Calculated properties

At the r2SCAN+rVV10 level, the tetragonal WSi2 (110)/rhombohedral Bi2Te3 (0001) interface (remark: this method failed a lab check: work of separation) shows a work of separation per unit area of 1.38 J m-2.
According to r2SCAN+rVV10, an IrO2 (110) contact to monolayer ZrNCl has an energy per unit area to separate the interface into unrelaxed slabs of 0.348 J m-2, an interfacial separation d_int of 2.31 Å, a WF of the contact of 5.99 eV and a change in E_vac after adding the 2D layer of -0.225 eV.
According to r2SCAN+rVV10 with HSE06 band edges, tetragonal CuGaTe2 (110) with a trigonal Ag2F (01-11) overlayer (remark: this method failed a lab check: a barrier's change between two metals on one substrate) has an n-type Schottky barrier height of 0.880 eV and a p-type Schottky barrier height of 0.320 eV.
At the r2SCAN+rVV10 level, the bcc Ta (111)/cubic ZnSe (111)A interface, fit 2 shows a shortest film–substrate distance of 2.53 Å and an interface dipole potential step ΔV of -0.409 eV.
According to r2SCAN+rVV10, the orthorhombic FeB (110)/orthorhombic Bi2O2S (011) interface (remark: this method failed a lab check: work of separation) has a work of separation per unit area of 1.57 J m-2.
At the r2SCAN+rVV10 with HSE06 band edges level, orthorhombic Ag2BaSnS4 (001) with a fcc Al (111) overlayer (remark: this method failed a lab check: a barrier's change between two metals on one substrate) shows an n-type Schottky barrier height of 0.764 eV and a p-type Schottky barrier height of 0.557 eV.
At the r2SCAN level, Ga2 Mn1 (space group P4/mmm) shows a maximum on-site magnetic moment of 2.52 μB and a ferromagnetic stabilization energy relative to the lowest competing magnetic order of -28 meV per magnetic atom.
At the r2SCAN+rVV10 level, the tetragonal Sn (101)/cubic Ca (111) interface shows a work of separation per unit area of 1.74 J m-2, a shortest film–substrate distance of 3.10 Å and a work function of Sn minus that of Ca of 0.982 eV.